DFT results

Formula	Space group	Theory	E_above_hull [meV per atom]	Cohesive energy of the solid [eV/atom]	Volumetric mass density [g/cm3]
monoclinic C12H12FeN10O2	P2_1/c	r2SCAN+rVV10	229	4.94	1.90